First-principles data

Calculations on substitutional B on the Si site complexed with a missing N atom in β-silicon nitride (charge -1, spin 1/2, on the N site with 3 Si at a mean 1.73 Å, about Cs symmetry, nucleus: N with 3 Si at 1.71 to 1.81 Å, 1.81 Å from the atom with the most spin, mean of 2 alike) with DD-PBE0 on HSE06 geometries (remark: this charge is never the stable one) yield a ¹⁴N isotropic hyperfine coupling constant of 9.16 MHz, a nitrogen-14 anisotropic hyperfine parameter (A∥ − a)/2 of 0.58 MHz, a C_Q(¹⁴N) of -2.29 MHz and a spin-up minus spin-down electron count in the atom's Voronoi cell of 0.013 electrons.